Calculated properties

* gallium nitride GaN, vacancy-mediated Sn diffusion on the Ga sublattice, q = -2: HSE energy barrier for migration within the (0 0 1) plane 2.43 eV, highest TS energy among impurity hops 1.42 eV
* tetragonal ZrSiO$_{4}$ [I4$_{1}$/amd], Pt hopping between interstitial positions, zircon-type, q = 0: HSE energy barrier for migration along [0 0 1] 0.71 eV
* zinc selenide ZnSe, Cr hopping between interstitial positions, q = +2, unpaired electrons: 4: HSE 3D migration barrier 0.76 eV
* Si, As migration by the vacancy mechanism, diamond-cubic, on Si's site, paired with a vacancy of Si, charge -1, unpaired electrons: 2: RPA+ on r2SCAN's orbitals (remark: If the spin changes on the way, to 0 unpaired electrons, the barrier in r2SCAN could be as low as 1.15 eV; If the spin changes on the way, to 0 unpaired electrons, the barrier in HSE06 could be as low as 1.19 eV; The program warned of lost_moment; this method missed its lab check) 3D migration barrier 1.28 eV
* tetragonal tin oxide SnO$_{2}$ [P4$_{2}$/mnm], Pt hopping between interstitial positions, rutile, q = +2: HSE energy barrier for migration along [0 0 1] 1.15 eV
* cubic zinc sulfide ZnS [F$\bar{4}$3m], Ti hopping between interstitial positions, zinc-blende, q = +1, unpaired electrons: 3: HSE (remark: If the spin changes on the way, to 1 unpaired electrons, the barrier in r2SCAN could be as low as 1.22 eV; If the spin changes on the way, to 1 unpaired electrons, the barrier in HSE06 could be as low as 1.34 eV) 3D migration barrier 1.52 eV
* orthorhombic LiBr·H$_{2}$O [Cmcm], H vacancy migration, ion charge: 1, path: the easiest: HSE06 on a learned potential's paths E$_{m}$ 0.26 eV
* monoclinic aluminum tungsten oxide AlWO$_{4}$ [C2/m], Al hopping between interstitial positions, ion charge: 3, path: the easiest: r2SCAN+U on a learned potential's paths E$_{m}$ 0.54 eV
* SiC, Pt hopping between interstitial positions, 4H, q = 0: RPA+ on r2SCAN's orbitals (remark: this method missed its lab check) (0 0 1) in-plane migration barrier 0.87 eV
* zirconium oxide ZrO$_{2}$, Cl hopping between interstitial positions, monoclinic, q = +1: HSE (remark: The r2SCAN search in 96 sites also met a path whose top is at only about 1.2 eV; this method missed its lab check) (1 0 0) in-plane migration barrier 1.73 eV
* HfO2, H migration by the interstitial mechanism, monoclinic, charge -1: RPA+ on r2SCAN's orbitals (remark: The r2SCAN search in the smaller supercell gave a path whose top lies 0.5 eV above this path's highest saddle in that same cell; this method missed its lab check) (1 0 0) in-plane migration barrier 1.66 eV
* tetragonal titanium oxide TiO$_{2}$ [I4$_{1}$/amd], Ag hopping between interstitial positions, anatase, q = +1: HSE 3D migration barrier 0.82 eV